(010) SnSiO4 surface (space group Cmmm), film thickness 12.9 Å by r2SCAN+rVV10 → theoretical band gap 2.15 eV
BiKSTe (space group R3m), neutral Bi antisite on the S site, supercell of 28 atoms by PBEsol → total spin moment per cell 0.932 μ_B, largest local magnetic moment (spin contribution) 0.261 μ_B
IrCo3Ti4Ge4 (space group Pm) by PET-OMat-S (machine-learned potential) → G_H 69.60 GPa, Young's modulus (Voigt–Reuss–Hill average) 182.7 GPa, highest zone-center phonon frequency of the computed cell 307.9 cm^-1, energy relative to the composition-weighted average of TiIrGe and TiCoGe in their Pnma forms 2.553 meV/atom, VRH Poisson's ratio 0.312, isotropic aggregate V_P 5.566 km s⁻¹
Nb24Te7Br (space group Cmmm), far configuration by AM05 → density of states N(E) averaged over approximately E_F ± 0.4 eV 0.565 states/eV per atom
Ba2UNiO6 (space group Fm-3m), Cl substituting for O, 1 in 18 by HSE06 → theoretical occupied-unoccupied gap 2.253 eV, total spin moment per cell 7 μ_B, largest local magnetic moment (spin contribution) 1.705 μ_B
VCu2Se3S (space group Cm) by r2SCAN+D3(BJ) → mean atomic volume 22.1 Å³/atom
Ag3Cu3Sc4 (space group Amm2) by r²SCAN → compression modulus 98 GPa
(11-20) Cu3NiSr2Si2 surface (space group P3m1), film thickness 8.1 Å by r²SCAN → theoretical band gap 0.00 eV
(110) Sn4Ru surface (space group Ccce), film thickness 11.0 Å by HSE06 → theoretical band gap 0.00 eV
Zr3GeO8 (space group I-42m), Zr-site Ca (8-fold site), 1 in every 6 substituted by DD-r2SCANH → total spin moment per cell 2 μ_B, largest local magnetic moment (spin contribution) 0.378 μ_B
AgCsCl2, slab cut parallel to the (001) plane, ~11 Å thick by PBEsol → E_vac − E_CBM 2.74 eV
(110) Zr3HfCN3 surface (space group P4mm), film thickness 4.6 Å by HSE06 → density of states N(E) averaged over approximately E_F ± 0.2 eV 0.332 states/eV per atom